First-principles data

According to r²SCAN+rVV10, an isolated sheet of 2H-GaS (3 monolayers) has an orientationally averaged effective hole mass (harmonic average) of 4.243 m_e. According to HSE06@PBE, the (11-20) surface of Pb2SnS2Se (space group P3m1) (6.4 Å film) has an E_vac − E_CBM of 3.8 eV. At the r²SCAN level, GaB5Sb2As4 (space group Cm) shows a density of 5.584 g/cm^3, a mean distance to the closest neighbouring atom of 2.140 Å, a cell length a of 13.46 Å, a b-axis lattice constant of 3.576 Å, a c of 8.572 Å and a conventional unit-cell parameter β of 105.9 degrees. At the GGA-PBEsol level, an isolated sheet of WS2 shows an E_vac − E_CBM of 3.9 eV. At the GGA-PBE level, a neutral N interstitial (N_i) in monoclinic Zr6CN5 (space group P2/m, #10) (supercell of 24 atoms) shows a density of states within about 0.4 eV of the Fermi energy of 0.261 states/eV per atom. At the GGA-PBE level, a N-for-O substitution (N_O) (2-fold site) in monoclinic LaCu2InO4 (space group C2/m, #12) (ε_biaxial = +2%, strain plane (001) in the ordered-cell basis, N doping level 12.5%) shows a cell length a of 11.92 Å, a b-axis lattice constant of 3.716 Å, a c of 6.141 Å, a mean distance between the dopant and the closest atom of 1.782 Å and a volumetric strain based on volume per atom of -0.054 %. According to DFT-LDA, orthorhombic ZrTiSi2 (0 1 0) (space group Pmc21, #26) (10.3 Å slab) (remark: doubtful: it includes the strain energy of another functional's geometry) has a surface formation energy of 2.7 J m⁻². At the WC level, a (001)-oriented film of W2Re (t_film ≈ 13 Å, surface ∥ parent {110}_cubic, outermost W → Mo) shows a DOS at EF of 0.947 states/eV per atom.